Calculated properties

At the r²SCAN shifted to the HSE06 gap level, SrCa2MoN4 (Pbca) shows a long-wavelength index of refraction of 2.33, a high-frequency dielectric constant ε_∞ of 5.43, a n at 589 nm of 2.46, a long-wavelength birefringence of 0.026, an optical birefringence at 589 nm of 0.030 and an Abbe value of 14. At the r²SCAN+U shifted to the HSE06 gap level, Ni₅ZrO₄(BO₃)₂ (Pmc2₁) shows a long-wavelength index of refraction of 1.99, a high-frequency dielectric constant ε_∞ of 3.94, a n at 589 nm of 2.03, a long-wavelength birefringence of 0.023, an optical birefringence at 589 nm of 0.027 and an Abbe value of 29. At the r²SCAN+rVV10 shifted to the HSE06 gap level, C19H13Cl2NO2S (P-1) shows a long-wavelength index of refraction of 1.78, a high-frequency dielectric constant ε_∞ of 3.18, a n at 589 nm of 1.82, a long-wavelength birefringence of 0.216, an optical birefringence at 589 nm of 0.239 and an Abbe value of 26. According to r²SCAN+rVV10 shifted to the HSE06 gap, CsSmGeS₄ (P2₁2₁2₁) has a long-wavelength index of refraction of 2.19, a high-frequency dielectric constant ε_∞ of 4.79, a n at 589 nm of 2.28, a long-wavelength birefringence of 0.076, an optical birefringence at 589 nm of 0.096 and an Abbe value of 18. Experimentally, PbS (rock salt, Fm-3m) has a refractive index of 4.1 (300 K). Experimentally, PbS (rocksalt, Fm-3m) has an electronic permittivity of 16.8 (300 K). At the r²SCAN+rVV10 shifted to the HSE06 gap level, lead monosulfide (P6₃mc) shows a long-wavelength index of refraction of 3.32, a high-frequency dielectric constant ε_∞ of 11.0, a n at 589 nm of 3.90, a long-wavelength birefringence of 0.259, an optical birefringence at 589 nm of 0.326 and a lowest photon energy with direct absorption coefficient α_dir ≥ 1 μm⁻¹ of 1.07 eV. According to r²SCAN shifted to the HSE06 gap + spin-orbit coupling, the barium lanthanum bismuth oxide BaLaBiO₄ (Imma) has a long-wavelength index of refraction of 2.15, a high-frequency dielectric constant ε_∞ of 4.61, a n at 589 nm of 2.25, a long-wavelength birefringence of 0.048, an optical birefringence at 589 nm of 0.059 and an Abbe value of 14. At the r²SCAN shifted to the HSE06 gap level, the strontium palladium tin oxide Sr₂PdSnO₆ (P2₁/c) shows a long-wavelength index of refraction of 2.48, a high-frequency dielectric constant ε_∞ of 6.16, a n at 589 nm of 2.82, a long-wavelength birefringence of 0.026, an optical birefringence at 589 nm of 0.036 and a lowest photon energy with direct absorption coefficient α_dir ≥ 1 μm⁻¹ of 2.37 eV. At the r²SCAN shifted to the HSE06 gap level, NaIr(SO4)2 (C2/m) shows a long-wavelength index of refraction of 1.75, a high-frequency dielectric constant ε_∞ of 3.07, a n at 589 nm of 1.78, a long-wavelength birefringence of 0.027, an optical birefringence at 589 nm of 0.029 and an Abbe value of 44. At the r²SCAN+U shifted to the HSE06 gap level, the strontium cobalt palladium oxide Sr₂CoPdO₅ (Cmc2₁) shows a long-wavelength index of refraction of 2.52, a high-frequency dielectric constant ε_∞ of 6.36, a n at 589 nm of 2.90, a long-wavelength birefringence of 0.392, an optical birefringence at 589 nm of 0.748 and a lowest photon energy with direct absorption coefficient α_dir ≥ 1 μm⁻¹ of 1.52 eV. According to r²SCAN shifted to the HSE06 gap, the potassium lithium neptunium fluoride KLiNpF₆ (P3̄1c) has a long-wavelength index of refraction of 1.44, a high-frequency dielectric constant ε_∞ of 2.07, a n at 589 nm of 1.45, a long-wavelength birefringence of 0.026, an optical birefringence at 589 nm of 0.027 and an Abbe value of 77. At the r²SCAN+rVV10 shifted to the HSE06 gap level, C₂₆H₂₀Eu₂N₄O₁₈ (P1̄) shows a long-wavelength index of refraction of 1.75, a high-frequency dielectric constant ε_∞ of 3.05, a n at 589 nm of 1.80, a long-wavelength birefringence of 0.311, an optical birefringence at 589 nm of 0.335 and an Abbe value of 11. According to r²SCAN+rVV10 shifted to the HSE06 gap, the cesium lead zinc telluride Cs₂PbZn₂Te₄ (C2/m) has a long-wavelength index of refraction of 2.68, a high-frequency dielectric constant ε_∞ of 7.18, a n at 589 nm of 3.04, a long-wavelength birefringence of 0.159, an optical birefringence at 589 nm of 0.360 and a lowest photon energy with direct absorption coefficient α_dir ≥ 1 μm⁻¹ of 2.18 eV. According to r²SCAN+rVV10 shifted to the HSE06 gap, the sodium silver rhodium bromide Na₂AgRhBr₆ (R3) has a long-wavelength index of refraction of 2.26, a high-frequency dielectric constant ε_∞ of 5.09, a n at 589 nm of 2.53, a long-wavelength birefringence of 0.035, an optical birefringence at 589 nm of 0.062 and a lowest photon energy with direct absorption coefficient α_dir ≥ 1 μm⁻¹ of 2.64 eV. According to r²SCAN shifted to the HSE06 gap, BiCoSe (P213) has a long-wavelength index of refraction of 5.05, a high-frequency dielectric constant ε_∞ of 25.5, a n at 589 nm of 4.86, a lowest photon energy with direct absorption coefficient α_dir ≥ 1 μm⁻¹ of 0.94 eV, a computed offset of the absorption onset above the band gap of 0.11 eV and a lowest photon energy with direct absorption coefficient α_dir ≥ 10 μm⁻¹ of 1.17 eV. According to r²SCAN shifted to the HSE06 gap, yttrium sulfate hydroxide (P2₁/c) has a long-wavelength index of refraction of 1.69, a high-frequency dielectric constant ε_∞ of 2.87, a n at 589 nm of 1.71, a long-wavelength birefringence of 0.013, an optical birefringence at 589 nm of 0.014 and an Abbe value of 72. At the r²SCAN shifted to the HSE06 gap level, the lithium manganese hydride Li₃MnH₇ (Cm) shows a long-wavelength index of refraction of 1.95, a high-frequency dielectric constant ε_∞ of 3.79, a n at 589 nm of 1.99, a long-wavelength birefringence of 0.089, an optical birefringence at 589 nm of 0.094 and an Abbe value of 28. According to r²SCAN+rVV10 shifted to the HSE06 gap, CeTeI (Pmmn) has a long-wavelength index of refraction of 2.23, a high-frequency dielectric constant ε_∞ of 4.99, a n at 589 nm of 2.35, a long-wavelength birefringence of 0.149, an optical birefringence at 589 nm of 0.195 and a lowest photon energy with direct absorption coefficient α_dir ≥ 1 μm⁻¹ of 3.19 eV. At the r²SCAN+rVV10 shifted to the HSE06 gap level, Rb₄(O₂)Br₃ (C2/c) shows a long-wavelength index of refraction of 1.55, a high-frequency dielectric constant ε_∞ of 2.42, a n at 589 nm of 1.57, a long-wavelength birefringence of 0.021, an optical birefringence at 589 nm of 0.024 and an Abbe value of 39. According to r²SCAN+rVV10 shifted to the HSE06 gap, VSbSe₄ (C2/m) has a long-wavelength index of refraction of 4.34, a high-frequency dielectric constant ε_∞ of 18.9, a n at 589 nm of 2.47, a long-wavelength birefringence of 1.401, an optical birefringence at 589 nm of 1.027 and a lowest photon energy with direct absorption coefficient α_dir ≥ 1 μm⁻¹ of 0.65 eV. At the r²SCAN+rVV10 shifted to the HSE06 gap level, NaLi₂IBr₂ (Cmc2₁) shows a long-wavelength index of refraction of 1.70, a high-frequency dielectric constant ε_∞ of 2.88, a n at 589 nm of 1.73, a long-wavelength birefringence of 0.010, an optical birefringence at 589 nm of 0.011 and an Abbe value of 33. At the r²SCAN shifted to the HSE06 gap level, Li₂LaTbO₂Se₂ (P4mm) shows a long-wavelength index of refraction of 2.25, a high-frequency dielectric constant ε_∞ of 5.07, a n at 589 nm of 2.34, a long-wavelength birefringence of 0.082, an optical birefringence at 589 nm of 0.096 and an Abbe value of 19. According to r²SCAN shifted to the HSE06 gap, the barium strontium zinc fluoride BaSrZnF₆ (P3̄1c) has a long-wavelength index of refraction of 1.44, a high-frequency dielectric constant ε_∞ of 2.07, a n at 589 nm of 1.44, a long-wavelength birefringence of 0.012, an optical birefringence at 589 nm of 0.012 and an Abbe value of 94. According to r²SCAN+rVV10 shifted to the HSE06 gap, the zirconium titanium selenide Zr₂TiSe₆ (C2/m) has a long-wavelength index of refraction of 3.55, a high-frequency dielectric constant ε_∞ of 12.6, a n at 589 nm of 4.33, a long-wavelength birefringence of 0.739, an optical birefringence at 589 nm of 1.771 and a lowest photon energy with direct absorption coefficient α_dir ≥ 1 μm⁻¹ of 1.05 eV. At the r²SCAN shifted to the HSE06 gap + spin-orbit coupling level, the thallium bismuth copper chloride Tl₂BiCuCl₆ (I4mm) shows a long-wavelength index of refraction of 2.42, a high-frequency dielectric constant ε_∞ of 5.83, a n at 589 nm of 3.06, a long-wavelength birefringence of 0.009, an optical birefringence at 589 nm of 0.021 and a lowest photon energy with direct absorption coefficient α_dir ≥ 1 μm⁻¹ of 2.15 eV. At the r²SCAN+rVV10 shifted to the HSE06 gap level, Tl3BiS3 (P21/m) shows a long-wavelength index of refraction of 3.36, a high-frequency dielectric constant ε_∞ of 11.3, a n at 589 nm of 4.16, a long-wavelength birefringence of 0.027, an optical birefringence at 589 nm of 0.202 and a lowest photon energy with direct absorption coefficient α_dir ≥ 1 μm⁻¹ of 1.38 eV. According to r²SCAN+rVV10 shifted to the HSE06 gap, C₁₈H₁₀S₂ (P2₁/c) has a long-wavelength index of refraction of 2.12, a high-frequency dielectric constant ε_∞ of 4.49, a n at 589 nm of 2.32, a long-wavelength birefringence of 0.726, an optical birefringence at 589 nm of 0.956 and a lowest photon energy with direct absorption coefficient α_dir ≥ 1 μm⁻¹ of 2.63 eV. At the r²SCAN+rVV10 shifted to the HSE06 gap level, the potassium gold bromide KAuBr₂ (R3̄m) shows a long-wavelength index of refraction of 1.66, a high-frequency dielectric constant ε_∞ of 2.74, a n at 589 nm of 1.69, a long-wavelength birefringence of 0.232, an optical birefringence at 589 nm of 0.253 and an Abbe value of 31. According to r²SCAN+rVV10 shifted to the HSE06 gap, C₁₄H₁₂N₂O₅ (P1̄) has a long-wavelength index of refraction of 1.88, a high-frequency dielectric constant ε_∞ of 3.53, a n at 589 nm of 2.00, a long-wavelength birefringence of 0.697, an optical birefringence at 589 nm of 0.888 and an Abbe value of 7.6. According to r²SCAN+rVV10 shifted to the HSE06 gap, tin ditelluride (Ibam) has a long-wavelength index of refraction of 3.03, a high-frequency dielectric constant ε_∞ of 9.15, a n at 589 nm of 3.65, a long-wavelength birefringence of 0.363, an optical birefringence at 589 nm of 0.311 and a lowest photon energy with direct absorption coefficient α_dir ≥ 1 μm⁻¹ of 1.50 eV. At the r²SCAN shifted to the HSE06 gap level, Cs3(BF4)F2 (Cmc21) shows a long-wavelength index of refraction of 1.41, a high-frequency dielectric constant ε_∞ of 1.99, a n at 589 nm of 1.42, a long-wavelength birefringence of 0.004, an optical birefringence at 589 nm of 0.004 and an Abbe value of 81. At the r²SCAN+U shifted to the HSE06 gap level, NiFeF4 (Pnc2) shows a long-wavelength index of refraction of 1.56, a high-frequency dielectric constant ε_∞ of 2.43, a n at 589 nm of 1.57, a long-wavelength birefringence of 0.020, an optical birefringence at 589 nm of 0.021 and an Abbe value of 55. At the r²SCAN shifted to the HSE06 gap level, magnesium metavanadate (C2/m) shows a long-wavelength index of refraction of 2.04, a high-frequency dielectric constant ε_∞ of 4.16, a n at 589 nm of 2.11, a long-wavelength birefringence of 0.132, an optical birefringence at 589 nm of 0.138 and an Abbe value of 21.